Computed values

rhombohedral LaAlO$_{3}$ in R$\bar{3}$c, interstitial nitrogen atom (N$_\text{i}$) by DFT (r2SCAN) (remark: the guest may have taken a host atom's site) => N–Al nearest-neighbour bond length for charge -3 1.89 Å